Simulation summary

## amorphous Al2O3 with 7.2 OH per 100 Å² of surface, H2 adsorbed on a full inhibitor layer of trichloro(propyl)silane (bound by Si(nPr)Cl3 + H* → SiC3H7Cl2* + HCl; 2.7 per nm²), 1.11 nm² supercell, gas pressure 10 Pa
transition-state theory on optB88-vdW//r2SCAN+rVV10 results
remark: r2SCAN+rVV10 missed its lab check on layers' densities and losses; one patch of a glass that a learned potential made; the slab has a lower form
log10 of the equilibrium fractional coverage by the intact molecule, ignoring reactions (250 °C): -6.8

## a-Si3N4 surface bearing 4.3 NH2 groups and 4.3 NH groups per nm², MoO2Cl2 adsorbed on a full inhibitor layer of acetylacetone (enol) (bound by Hacac + NH2* → C5H7O2* + NH3; 3.4 per nm²), less one molecule per cell,, 1.16 nm² supercell, gas pressure 10 Pa
transition-state theory on HSE06-D3(BJ)//r2SCAN+rVV10 results
remark: not checked against measurements; one patch of a glass that a learned potential made; the slab has a lower form; with estimated vibrations
log10 of the equilibrium fractional coverage by the intact molecule, ignoring reactions (400 °C): -7.2

## bare Ru(0001) slab, (cyclopentadienyl)tris(dimethylamido)hafnium adsorbed on a full inhibitor layer of acetylacetone (enol) (bound by Hacac → C5H7O2* + ½ H2; 2.5 per nm²), 1.57 nm² supercell, gas pressure 10 Pa
transition-state theory on r2SCAN+rVV10 results
remark: not checked against measurements; with estimated vibrations
log10 of the equilibrium fractional coverage by the intact molecule, ignoring reactions (250 °C): -6.2

## bare W(110) slab, tetrakis(dimethylamido)hafnium adsorbed on a full inhibitor layer of 1,3-dimethylimidazol-2-ylidene (bound by IMe → C5H7N2* + ½ H2; 3.4 per nm²), less one molecule per cell,, 1.48 nm² supercell, gas pressure 10 Pa
transition-state theory on r2SCAN+rVV10 results
remark: not checked against measurements; with estimated vibrations
log10 of the equilibrium fractional coverage by the intact molecule, ignoring reactions (250 °C): -6.1

## amorphous SiO2 with 4.1 OH per 100 Å² of surface, HfI4 adsorbed, 1.45 nm² supercell, gas pressure 10 Pa
transition-state theory on r2SCAN+rVV10 results
remark: not checked against measurements; one patch of a glass that a learned potential made; the reference surface relaxed to a lower form; the slab has a lower form
log10 of the equilibrium fractional coverage by the intact molecule, ignoring reactions (250 °C): -2.4

## bare Cu(111) slab, MoCl5 adsorbed on a full inhibitor layer of acetylacetone (enol) (bound by Hacac → C5H7O2* + ½ H2; 2.7 per nm²), less one molecule per cell,, 1.48 nm² supercell, gas pressure 10 Pa
transition-state theory on optB88-vdW//r2SCAN+rVV10 results
remark: not checked against measurements; with estimated vibrations
log10 of the equilibrium fractional coverage by the intact molecule, ignoring reactions (400 °C): 0.0

## bare Mo(110) slab, MoO2Br2 adsorbed on a full inhibitor layer of acetylacetone (enol) (bound by Hacac → C5H7O2* + ½ H2; 3.3 per nm²), 1.54 nm² supercell, gas pressure 10 Pa
transition-state theory on optB88-vdW//r2SCAN+rVV10 results
remark: not checked against measurements; it binds more strongly between the inhibitors; rates may be too high at low temperature; the adsorbed precursor is ionized, so this holds only at about one per cell; with estimated vibrations
log10 of the equilibrium fractional coverage by the intact molecule, ignoring reactions (400 °C): -7.4

## amorphous HfO2 with 6.7 OH per nm², HfI4 adsorbed on a full inhibitor layer of (dimethylamino)trimethylsilane (bound by SiMe3(NMe2) + H* → SiC3H9* + C2H7N; 2.5 per nm²), 1.19 nm² cell, gas at 10 Pa
transition-state theory on r2SCAN+rVV10 results
remark: not checked against measurements; one patch of a glass that a learned potential made; with estimated vibrations
log10 of the equilibrium fractional coverage by the intact molecule, ignoring reactions (250 °C): -5.8

## TiN(111), with a full layer of O in the places of the next N, and H on one O in three, carrying the product of O-H* + RuCp2 → O-Ru(C5H5)* + CpH, H2 adsorbed, 0.93 nm² cell, gas at 10 Pa
transition-state theory on optB88-vdW//r2SCAN+rVV10 results
remark: not checked against measurements
log10 of the equilibrium fractional coverage by the intact molecule, ignoring reactions (250 °C): -7.6